First-principles data

| Formula | System | Theory | Remark | Result |
|---|---|---|---|---|
| low-density a-InGaZnO4 (ρ = 5.53 g/cm³) | O atom (bonded to 1 In, 1 Ga and 2 Zn; to 1 In, 1 Ga and 1 Zn without the defect; 3.66 Å from the defect) at interstitial H (charge -1; as H on metal; nearest metals Ga at 1.7 Å, Ga at 2.0 Å, Zn at 2.9 Å, Ga at 2.9 Å and Ga at 3.4 Å) | r2SCAN | such values missed their lab check; a learned potential made the glass; usually not the lowest form at this charge; includes a lasting rearrangement of the glass | oxygen-17 quadrupolar coupling C_Q -4.32 MHz; EFG asymmetry parameter η 0.38 |
| adsorbed AlF2 on Mo(111) | - | rev-vdW-DF2 | - | adsorbate net charge from Bader charge analysis -0.28 e; change in work function due to adsorption of one adsorbate per 1.2 nm² 0.27 eV; wavenumber of the stiffest harmonic adsorbate mode 545 cm⁻¹ |
| dried amorphous SiO2, with strained, exposed Si and 1.4 free OH per nm² | surface Si atom (bonded to 4 O, and to O of the adsorbate; 1.0 Å below the adsorbate-free surface's top heavy atom; one of 2 alike) beside intact adsorbed Si(nPr)(OMe)3, coverage 0.69 per nm² | PBEsol ΔSCF on r²SCAN+rVV10 geometries | its lab check passed, but had no case like this; one small patch, and a learned potential made the glass; the surface is metastable, as it has a lower form | Si 2p3/2 core-electron binding energy (CEBE) from the adsorbate-free substrate's vacuum level on a scale anchored to one measured line 109.14 eV; E_B(Si 2p3/2) − E_B(substrate Si 2p3/2) 0.57 eV |
| Si(100)-(2×1):H with one H on each dimer atom | etch step (*Si)2(*SiH)SiH + H2(g) → (*Si)2SiH2 + *SiH2 (H2 breaking the Si-Si dimer bond), 1.18 nm^2 surface supercell | transition-state theory on HSE06-D3(BJ)//r²SCAN+rVV10 | r2SCAN+rVV10 missed its lab check on barriers | log10(rate/s⁻¹) per free site, from the gas at 1 Torr and 25 °C -36.4; log10(rate/s⁻¹) per free site, from the gas at 1 Torr and 250 °C -18.8; log10(rate/s⁻¹) per free site, from the gas at 1 Torr and 600 °C -9.3 |
| bare Ru(0001) surface | surface Ru atom (bonded to 9 Ru, and to Ti of the adsorbate; level with the adsorbate-free surface's top heavy atom; one of 2 alike) beside the adsorbed product of the step Ti(NMe2)3* → Ti(NMe2)2* + NMe2* (earlier: Ti(NMe2)4 dissociates at its bond to NMe2), 0.99 nm⁻² coverage | r²SCAN on r²SCAN+rVV10 geometries | the product may have lower forms | Q_Bader of Ru (ground state) -0.35 e; atoms-in-molecules (AIM) charge on Ru with the core vacancy present and its charge counted -0.59 e |
| a-HfO2 with a surface OH coverage of 6.7 per nm² | reaction O-H* + HfCl4 → O-HfCl3* + HCl at a full inhibitor layer of aniline (bound by aniline + OH* → C6H6N* + H2O; 4.2 per nm²), in-plane cell area 1.19 nm², pressure of the gas 10 Pa | transition-state theory on ωB97M-V//r²SCAN+rVV10 | not checked against measurements; one patch of a glass that a learned potential made; with estimated vibrations | log10 of the net rate per site in s⁻¹ at 150 °C, ignoring competing reactions -4.3; log10 of the net rate per site in s⁻¹ at 250 °C, ignoring competing reactions -3.9; log10 of the net rate per site in s⁻¹ at 350 °C, ignoring competing reactions -3.6 |
| zinc oxide (ZnO) | Au_Zn center, charge 0, spin 1/2, about Cs symmetry, nucleus: O with 4 Zn at 1.97 to 2.00 Å, 5.31 Å from the atom with the most spin | DD-PBE0 on HSE06 geometries | - | ¹⁷O quadrupole coupling constant -0.38 MHz; ∫(ρ↑ − ρ↓) dV over the atom's Voronoi cell 0.008 electrons |
| pristine InP(110) | S atom (bonded to H and C, and to In of the surface) of intact adsorbed EtSH, 0.68 nm⁻² coverage | r²SCAN ΔSCF on r²SCAN+rVV10 geometries | its lab check passed, but had no case like this | S 2p3/2 core-electron binding energy (CEBE) from the adsorbate-free substrate's vacuum level on a scale anchored to one measured line 168.67 eV |